Calculated properties

r²SCAN+rVV10 run on HfF4 (-111), reaction HfH3* + F* + SiH4(g) → HfH4* + SiH3F(g) at a top Hf atom (originally bonded to 6 F), 1.78 nm² cell (remark: not checked against measurements) finished: ΔE_uptake of the ligand = 1.03 eV
DD-PBE0 on HSE06 geometries run on aluminium nitride, Ga_Al-C_N complex, charge +1, spin 1, about C1 symmetry, nucleus: Al with 3 N at 1.85 to 1.89 Å and 1 C at 1.98 Å, 1.98 Å from the atom with the most spin finished: quadrupole coupling constant CQ(²⁷Al) = -4.34 MHz, net unpaired spin inside the atomic Voronoi polyhedron = 0.015 electrons